First-principles data

* TiTaGe2 (Amm2), (010) surface, 7.6 Å film: PBE mean distance to the nearest neighbour 2.650 Å, distance between the film's outermost nuclei 5.965 Å, shortest distance between two atoms 2.620 Å
* LiBeIrCu (F-43m), Zn substituting for Cu, 1 in 8: PBEsol substitution energy -0.29 eV
* Al2Cu (P-3m1), Sn_Al center, 1 in 18: PBEsol substitution energy 0.69 eV
* ordered Hf0.75Zr0.25O2 (Pmm2), Bi_Hf center (site 1 of 2), 1 in 6: PBE (remark: doubtful: it includes the strain energy of another functional's geometry) substitution energy 8.32 eV
* (11-20) BaZrO2 surface (R3m), 3.7 Å film: MACE-MPA-0 (machine-learned potential) surface energy 0.10 J/m2
* arsenic(III) telluride (As2Te3) (C2/m), two-dimensional (2D) nanosheet, 3 layers: LDA electron affinity 4.50 eV
* B32 sodium thallide: PBE density of states within about 0.2 eV of the Fermi level 0.335 states/eV per atom, mean Fermi velocity 7.157 10⁵ m/s
* GeSi9 (Cm): PBE lattice constant a 12.88 Å, lattice constant b 3.885 Å, lattice constant c 9.512 Å
* CoNiSi4 (R-3m): r²SCAN density of states within about 0.4 eV of the Fermi level 0.176 states/eV per atom
* BaSrPt2Sb6 (C2), neutral V_Pt center (site 1 of 2), 30-atom cell: PBE density of states within about 0.4 eV of the Fermi level 0.453 states/eV per atom
* costibite (cobalt sulfoantimonide), (100)-oriented surface, 5.4 Å film: PBEsol mean distance to the nearest neighbour 2.197 Å, distance between the film's outermost nuclei 3.505 Å, shortest distance between two atoms 2.059 Å
* Ni6GaSi (P4/mmm), Cu_Ni center (next to 4 Ga and 8 Ni), 1 in 24: PBEsol substitution energy 0.15 eV
* GeSi2O6 (C2): HSE06 calculated band gap 6.70 eV
* Zr2CS MAX phase (P63/mmc), B substituting for C, 1 in 8: LDA (remark: doubtful: it includes the strain energy of another functional's geometry) substitution energy 0.62 eV
* boron thiophosphate (BPS4) (I-4): PBEsol density 2.543 g/cm³, mean distance to the nearest neighbour 1.946 Å, lattice constant a 5.283 Å, lattice constant c 7.956 Å, mean distance from S to its 2 nearest neighbours 1.996 Å; vs observed: BPS4 (α, orthorhombic, I222): density 1.98 g/cm³ (experimental, not X-ray)
* (11-20) AlCu surface (P-6m2), 9.8 Å film: PBE density of states within about 0.2 eV of the Fermi level 0.302 states/eV per atom